Compound  Case  Method  Remark  A(¹¹B) principal value (smallest in magnitude) [MHz]  Boron-11 HFC principal value (second largest in magnitude) [MHz]  Principal ¹¹B hyperfine coupling constant with the largest absolute value [MHz]  Core-polarization contribution to the ¹¹B isotropic hyperfine coupling constant [MHz]
α-quartz SiO₂  B_Si–Ge_Si, charge 0, spin 1/2, about C1 symmetry, nucleus: B with 3 O at 1.37 Å, part of the defect, 2.31 Å from the atom with the most spin  HSE06 hybrid DFT  in a test radical the isotropic part was over 25% off the all-electron value  -1.71  -2.17  2.54  0.15
hexagonal BN  Vac_B center, at the measured lattice, charge -1, spin 1, about D3h symmetry, nucleus: B with 3 N at 1.44 to 1.45 Å, 3.77 Å from the atom with the most spin, mean of 6 alike  HSE06 hybrid DFT  in a test radical the isotropic part was over 25% off the all-electron value  1.85  2.06  3.31  -0.14